Computed values

- AgAu<sub>4</sub>In [Cmmm, orthorhombic]: LDA (VWN) computed E<sub>g</sub> 0.00 eV
- Ca6W2N6O [R-3], at 3 GPa: DD-r2SCANH computed lowest direct bandgap 2.814 eV, median energy of optical excitations 6.816 eV
- Ir<sub>7</sub>V [P-6m2, hexagonal]: optB86b-vdW computed E<sub>g</sub> 0.00 eV
- C<sub>6</sub>HBr<sub>2</sub>N<sub>3</sub>O<sub>6</sub> [C2, monoclinic], at 4.5 gigapascals: rVV10 (remark: without LO-TO splitting) highest Γ-point phonon frequency 3204 cm-1